Computed values

[DFT-r2SCAN] CuBS₂ in I4̄2d, Ta_Cu center, substituted fraction x = 1/8: lattice constant a = 5.007 Å, c lattice constant = 9.137 Å, ⟨d_NN⟩ (dopant site, 4-fold coordination) = 2.321 Å, volume change per atom = 1.814 %
[DFT-HSE06] RuWNbTi in Pmmm: average DOS within approximately ±0.4 eV of the Fermi level = 0.507 states/eV per atom
[r2SCAN+D3(BJ)] AcFBrI in R3m: CBM effective mass = 0.70 mₑ
[DFT-PBEsol] Nb₂Sn₂O₇ in C2/m, Ga_Sn center, with 25% gallium: net spin magnetisation per cell = 1 Bohr magnetons
[SevenNet-0 (machine-learned potential)] SnS2 in Pa-3: ΔE_f = -0.13 eV per atom [measured: SnS2 (P-3m1): formation enthalpy = -167 kJ/mol (298 K)]
[DFT-PBEsol] CuGe2As3 in Imm2: bulk elastic modulus = 72 GPa
[DFT-PBEsol] MgK₂GeS₄ in C2, (100) slab, 10.6 Å thick layer: ionization potential (IP) = 5.74 eV
[DFT-PBEsol] RuAgCo in P2/m: total magnetic moment per atom = 0.68 μB per atom
[DFT-r2SCAN] Al₂NiTa, (110)-oriented slab, approximately 8 Å thick, indexed in the unit cell of the ordered structure: work function Φ = 4.41 eV
[DFT-HSE06] D022 TiAl3 in I4/mmm, Mg substituting for Ti, 11.1% Mg: average DOS within approximately ±0.4 eV of the Fermi level = 0.325 states/eV per atom
[DFT-PBEsol] Al₄Ga₃P₇ in Imm2, Zn_Al center (site 1 of 2), substituted fraction x = 1/8: calculated largest energy gap near the Fermi level = 1.323 eV, calculated ε(lowest unoccupied) − ε(highest occupied) = 0.000 eV
[HISS] Cu₂Y₂Te in P6̄m2, Mn_Cu center (site 2 of 2), with 12.5% manganese (remark: doubtful): net spin magnetisation per cell = 6.077 Bohr magnetons